Task: estimate the DFT-PBE result for beta-trisilicon tetranitride (space group P63/m, no. 176) (+2% biaxial strain in the (10-10) plane).
Answer: harmonic mean of the directional hole effective masses 1.001 mₑ, strain energy per atom 11.64 meV/atom and mean in-plane stress σ_∥ (positive = tensile) 8.528 GPa